r2SCAN+rVV10 predicts that the reaction ZrCp(NMe2)3 → Zr(C5H5)(NMe2)2* + NMe2* (dissociative adsorption) on bare TiN(100) (1.16 nm² cell) (remark: a structure isn't fully relaxed; crowded by its periodic images; its electronic state is in doubt) has a transition-state interatomic distance of the Zr–N bond broken in the reaction of 3.66 Å and a lower bound on the size of the imaginary frequency along the reaction coordinate at the TS of 173 cm-1.